Calculated properties

* Bi2SnTe4 (R-3m, no. 166): r²SCAN's bands fitted to HSE06's (with spin-orbit coupling) Eg used (HSE06+SOC) 0.05 eV